Simulation summary

Task: estimate the r2SCAN+SOC result for an AgF₆Te(110) slab (Fm3̄m, cubic) (9.1 Å film).
Answer: N(E) within ~0.2 eV of E_F 0.195 states/eV per atom